With r2SCAN meta-GGA, we obtain for Sr2HfO4 [Pbam] a computed smallest direct band-gap energy Eg,dir of 3.96 eV.